Computed values

RPBE//r2SCAN+rVV10 gives the reaction SiCl4 → SiCl3* + Cl* (dissociative adsorption) on bare Ta(110) surface (1.23 nm² simulation cell) (remark: not checked against measurements; other bonds change too) a reaction energy (from the separated reactants to the product) of -4.92 eV.
HSE06 band edges on the r2SCAN+rVV10 line-up predicts that a shorted capacitor of polar (Pca21) Hf0.5Zr0.5O2 (001) between Ti-ended TiN(111) electrodes (8 cation planes thick, ordered alloy, rock-salt TiN strained to fit the film, abrupt single-domain model, polarization counted from cubic fluorite, with Y in place of all the outermost cations and 1/2 O removed for each outermost cation at its top interface, polarized away from the top interface) (remark: this method missed its lab check; the film became distorted at an interface) has an electron barrier (interface that the polarization points away from) of 2.26 eV, an electron barrier (interface that the polarization points toward) of 0.80 eV, a hole barrier (interface that the polarization points away from) of 3.47 eV and a hole barrier (interface that the polarization points toward) of 4.93 eV.
r2SCAN+rVV10//rev-vdW-DF2 predicts that the reaction of adsorbed SiH4 with adsorbed chlorine to form adsorbed SiH3 and adsorbed HCl on Ni/Si-terminated NiSi(111) carrying 6.9 preadsorbed Cl atoms per nm² (periodic surface cell of 1.16 square nanometres) (remark: not checked against measurements; the layer rearranges into a higher form than its reference, and a lower one may exist) has a reaction energy (each species adsorbed separately) of 0.27 eV.
HSE06 gives phosphorus incorporated on the silicon sublattice (PSi) in sinoite (disilicon dinitride oxide) (total spin moment of 0 μB in the +1 charge state and 1 μB in the 0 charge state) (remark: one charge is never the lowest (negative U); such values missed their lab check) a relaxation energy (charge +1, from the geometry of charge 0) of 2.84 eV, a Huang Rhys factor (charge +1, from the geometry of charge 0) of 54, an effective phonon energy (charge +1, along the +1/0 configuration coordinate) of 50 meV, an effective phonon energy (charge 0, along the +1/0 configuration coordinate) of 49 meV and an emission width at 0 K (hole capture at charge 0) of 0.86 eV.
PBEsol on r2SCAN geometries gives tungsten diffusion by exchange with a vacancy in TiSi2 (titanium disilicide) (Cmcm, orthorhombic) (replacing titanium, paired with a titanium vacancy, with a < c < b) (remark: not checked against measurements; an upper bound; activation energies built on it missed their lab check) a migration barrier (along [100]) of 5.66 eV, a upper bound on the migration barrier (within the (010) plane) of 5.66 eV, a upper bound on the migration barrier (in all three dimensions) of 7.17 eV and a top of the highest hop in which the guest moves (above the lowest guest-vacancy pair) of 4.44 eV.
RPBE//rev-vdW-DF2 predicts that the Si2H6* + Br* → SiH3SiH2* + HBr* step on Si-terminated TaSi2(10-12) bearing a Br precoverage of 7.9 atoms per nm² (periodic surface cell of 1.53 square nanometres) (remark: not checked against measurements; the surface itself rearranges; it may split as it lands; the layer rearranges into a higher form than its reference, and a lower one may exist; an adsorbed state may be short-lived; the layer has a lower arrangement that the search missed; may include a further rebuilding of the surface) has a reaction energy (each species adsorbed separately) of 0.71 eV.
r²SCAN gives N on O's site next to a vacancy of Ga in β-Ga2O3 (C2/m) (on the Ga site with 4 O neighbours at a mean 1.84 Å and the O site with 3 Ga neighbours at a mean 1.87 Å, net spin 0 μB at charge -2 and 1 μB at charge -3) (remark: one charge is never the lowest (negative U); the pair isn't bound at some charges) a mass-weighted displacement ΔQ between the charge states (-2/-3) of 5.06 amu^½ Å and a largest displacement of an atom between the charge states (-2/-3) of 0.63 Å.
r2SCAN on HSE06 geometries predicts that the silicon–sulfur complex (SiAl–SN) in AlN (aluminum nitride) (charge +1, spin 1/2, about Cs symmetry, nucleus: Al with 4 N at 1.88 to 1.91 Å, 3.17 Å from the atom with the most spin, mean of 2 alike) has a quadrupole coupling eQVzz/h of ²⁷Al of 2.26 MHz and a net spin on the atom (in its Voronoi cell) of 0.011 electrons.
HSE06 on r2SCAN geometries gives a Zn atom (bonded to 4 O; 2.46 Å from the defect) at interstitial H (charge +1; as a hydroxyl; nearest metals Ga at 2.4 Å, Ga at 2.4 Å, Zn at 2.5 Å, Zn at 2.6 Å and Zn at 2.9 Å) in amorphous Ga-Zn-O with Ga:Zn = 1:1 (remark: such values missed their lab check; a learned potential made the glass) a quadrupole coupling C_Q of ⁶⁷Zn of -25.9 MHz.
r²SCAN predicts that solute Pd atoms in TiSi (titanium monosilicide) (Pnma, orthorhombic) (Δμi ≤ 0 and vacancy E_f ≥ 0 as the only bounds on the rich limits, no limits from other compounds) (remark: not checked against measurements) has an equilibrium activation energy of diffusion as an interstitial, from its most stable site (Ti-rich) of 5.14 eV and an equilibrium activation energy of diffusion as an interstitial, from its most stable site (Si-rich) of 4.33 eV.
LAK with a full core hole on r2SCAN geometries predicts that an O atom (neighbours Ga at 1.88 Å (which has 4 O), Ga at 1.95 Å (3 O), Zn at 2.01 Å (5 O), In at 2.32 Å (5 O); 2.52 Å from the defect) at an O vacancy (charge 0; the missing O was bonded to 2 In, 1 Ga and 1 Zn; nearest metals Zn at 1.5 Å, Ga at 1.7 Å, In at 2.2 Å, In at 2.7 Å and In at 3.2 Å) in amorphous In-Ga-Zn oxide (In:Ga:Zn = 3:2:1) (1 eV broadening, energy scale calibrated to ZnO's measured peak) (remark: not checked against measurements; a learned potential made the glass) has a peak cross-section of the O K-edge absorption (1st of 2 peaks) of 1.15 Mb and a peak cross-section of the O K-edge absorption (2nd of 2 peaks) of 0.65 Mb.
r²SCAN gives extra O atom at an interstitial site near the amorphous Hf0.5Zr0.5O2/amorphous SiO2 interface (5.8 Å from interface 2 in a-Hf0.5Zr0.5O2, bonded to 2 O for q = +2 and to 1 Hf + 2 Zr for q = -2) (remark: one site in one model; a metastable level in HSE06; the glass itself may hold the carrier; the defect moves or rebonds away from this site; not converged with the cell's size; its depth differs with its charge; the same calculation in HSE06 missed its lab check) a transition level above valence band of amorphous Hf0.5Zr0.5O2 (-1/-2) of 0.59 eV.
r²SCAN gives substitutionally Al-doped w-CdS (P6₃mc), Al_Cd at 1.39% site fraction of the Cd sublattice, 2.8×10²⁰ cm⁻³ (periodic impurity array (q = 0), undoped r2SCAN+rVV10 latt. params., w/o SOC) (remark: the same calculation in HSE06 missed its lab check) a theoretical change in the band gap on doping (between the host-like band edges) of -0.005 eV.
binary-encounter-Bethe (BEB) theory on G0W0 levels//ωB97X-D3(BJ) gives gaseous TeH(OMe) (name: hydrido(methoxo)tellurium) (remark: not checked against measurements) a total electron-impact ionization cross section at 70 eV of 10.5 Å², a total electron-impact ionization cross section at 100 eV of 9.96 Å², a total electron-impact ionization cross section at 200 eV of 7.70 Å², a total electron-impact ionization cross section at 500 eV of 4.44 Å² and a total electron-impact ionization cross section at 1000 eV of 2.67 Å².
RPBE//r2SCAN+rVV10 gives the reaction In* + 3 F* + DME(g) → In vacancy + InF3(DME)(g) (DME = 1,2-dimethoxyethane) at a top In atom (originally bonded to 6 F) on InF3(01-12) (in-plane supercell area: 1.17 nm2) (remark: not checked against measurements) an overall reaction energy per atom removed of 2.46 eV.
optB88-vdW//rev-vdW-DF2 predicts that the reaction SiH* → H* + Si* on Si-terminated Mo3Si(110) precovered with 4.4 Cl per nm² (periodic surface cell of 1.35 square nanometres) (remark: the same calculation in rev-vdW-DF2 missed its lab check on clean surfaces' barriers) has an activation barrier from the adsorbed reactant of 0.47 eV and a reverse activation barrier from the separately adsorbed products of 0.21 eV.
r2SCAN + one-dimensional multiphonon theory with HSE06 coupling predicts that the hydrogen–zirconium complex (H(i)–Zr(Si)) in α-quartz silica (P3_221, trigonal) (spin state with total moment 1 μB for defect charge 0 and 0 μB for defect charge -1, metastable form of the defect at charge 0) (remark: one charge is never the lowest (negative U); one vibration describes it poorly; other routes probably dominate; depends on where the coupling is taken; such values missed their lab check badly, and real capture can be far faster) has a direct multiphonon capture cross-section at 300 K (hole capture at charge -1) of 3.6e-15 cm².
r2SCAN+rVV10//rev-vdW-DF2 predicts that the splitting of surface-bound Al(N(CH3)2)Cl into adsorbed Al(N(CH3)2) and one chlorine adatom on a NiAl(100) slab terminated by aluminum (remark: this method puts whole depositions too far uphill) has a reaction energy (each species adsorbed separately) of -0.05 eV.
r2SCAN+rVV10//rev-vdW-DF2 gives BH3 adsorbed on Mo(110) precovered with 6.2 I per nm² (1.12 nm² cell) (remark: the same calculation in rev-vdW-DF2 missed its lab check on clean surfaces) an adsorption energy (negative if bound) of -2.11 eV and a change in adsorption energy from the clean surface (positive if weaker) of 1.07 eV.
LAK on r2SCAN geometries gives a Ga atom (bonded to 5 O; to 4 O without the defect; 3.58 Å from the defect) at an O vacancy (charge 0; the missing O was bonded to 1 In, 1 Ga and 1 Zn; nearest metals Ga at 1.5 Å, In at 1.6 Å, Zn at 2.2 Å, Ga at 3.3 Å and Ga at 3.6 Å) in amorphous multicomponent oxide with In, Ga and Zn cations in a mole ratio of 1:4:1 (remark: such values missed their lab check; a learned potential made the glass) a quadrupole coupling C_Q of ⁷¹Ga of -22.6 MHz.
optB88-vdW on rev-vdW-DF2 geometries predicts that an ordered monolayer of the carboxylic acid C13H23F3O2 (R-COOH → RCOO* + ½ H2, R = 12,12,12-trifluorododecyl) on bare W(110) (4.04 molecules per nm², 2 per cell) (remark: not checked against measurements; noisy by about 0.05 eV) has a work function of the uncoated surface of 5.07 eV.
LAK on r2SCAN geometries gives a Ga atom (bonded to 4 O; 2.46 Å from the defect) at interstitial H (charge +1; as a hydroxyl; nearest metals Zn at 2.2 Å, Ga at 2.5 Å, Zn at 2.5 Å, Zn at 2.9 Å and Ga at 3.0 Å) in amorphous Ga-Zn-O with Ga:Zn = 1:2 (remark: such values missed their lab check; a learned potential made the glass; the sign means little, as η is near 1) a quadrupole coupling C_Q of ⁷¹Ga of -14.9 MHz.
rev-vdW-DF2 gives the reaction AlH(hfac)* → Al(hfac)* + H* on Al/Cu-terminated η2-CuAl(001) (axes b < c < a) (hfac: hexafluoroacetylacetonate) (remark: this method missed its lab check) an activation barrier from the adsorbed reactant of 1.14 eV.
B3LYP-D4/C-PCM predicts that the first transition state in the aqueous cleavage of the Si-O bond of Si(CH3)(OH)2-OSi(OH)3 (a cluster model of a low-k organosilicate) by OH⁻ with N(CH3)4⁺ (3 further explicit waters, etchant at 1 mol/L, its parts already together, associative path; at this point: Si-O forms) has a Si-O distance (bond to the leaving group) of 1.640 Å, a magnitude of the imaginary frequency of 190 cm-1, a Si-O distance (forming bond) of 2.354 Å and an angle between the forming bond and the bond to the leaving group of 81 degrees.
HSE06 predicts that substitutional vanadium in C (carbon) (Fd-3m, cubic) (charge 0, spin 1/2, about D2d symmetry, nucleus: V with 12 C at 1.81 to 2.58 Å, part of the defect and with the most spin) (remark: transition-metal guests' couplings missed their lab check; the orbital term is left out, and may be large) has an axial ⁵¹V hyperfine coupling b (A∥ = a + 2b) of -88.2 MHz.
r²SCAN gives the Mo_Ru + H_i defect complex in Ru (ruthenium) (P6_3/mmc, hexagonal) (96-site supercell, pair separation 4.51 Å, 1 common host neighbor, H coordinated by 6 Ru) a shortest H-Ru distance of 1.91 Å.
DD-r2SCAN predicts that the sulfur–nitrogen complex (SO–NO) in monoclinic hafnium oxide (lowest-energy configuration for each charge state) (remark: not checked against measurements) has a lowest principal value of the elastic dipole (positive if it expands the crystal) (charge +1, Fermi level at the valence band top) of 3.5 eV, a middle principal value of the elastic dipole (positive if it expands the crystal) (charge +1, Fermi level at the valence band top) of 11.5 eV and a highest principal value of the elastic dipole (positive if it expands the crystal) (charge +1, Fermi level at the valence band top) of 20.5 eV.
r2SCAN with HSE06 band edges predicts that manganese incorporated on the aluminum sublattice (MnAl) in magnesium aluminate spinel (remark: such peaks were too low in GaN; this method missed its lab check on levels) has an emission peak if radiative (electron capture at charge +1) of 2.35 eV.
r2SCAN+rVV10 predicts that 1L AgAlP2Se6 (CuInP2S6 prototype) (upward-pointing dipole, relaxed from a polar starting structure) (remark: not checked against measurements; it has no polar well) has a theoretical band gap of 1.88 eV.
ωB97M-V//ωB97X-D3(BJ) gives the gas-phase ligand exchange MoHCp(CO)3 + Zn(C2H5)2 → Mo(C2H5)Cp(CO)3 + ZnH(C2H5) (remark: not checked against measurements; a lower saddle may exist) an activation enthalpy at 298 K (from separated reactants, singlet path) of 189.0 kJ/mol.
harmonic transition-state theory on RPBE//rev-vdW-DF2 predicts that dissociation of adsorbed AlHI2 into AlHI* and I* on Al-terminated ZrAl3(110) (D0₂₃ structure) has a log10 of the forward rate constant in s⁻¹ (200 °C) of 10.7, a log10 of the forward rate constant in s⁻¹ (300 °C) of 11.0, a log10 of the forward rate constant in s⁻¹ (400 °C) of 11.2, a log10 of the backward rate constant in s⁻¹ (300 °C, per site at unit coverages) of 11.0 and a log10 of the reaction probability per collision from the gas (300 °C) of 0.0.
LAK on r2SCAN geometries gives a Ga atom (bonded to 4 O; 3.00 Å from the defect) at interstitial H (charge +1; as a hydroxyl; nearest metals Ga at 2.3 Å, Ga at 2.7 Å, In at 2.7 Å, Ga at 2.8 Å and Ga at 2.9 Å) in amorphous In-Ga oxide (In:Ga = 1:2) (remark: such values missed their lab check; a learned potential made the glass; includes a lasting rearrangement of the glass) a quadrupole coupling C_Q of ⁷¹Ga of 7.7 MHz.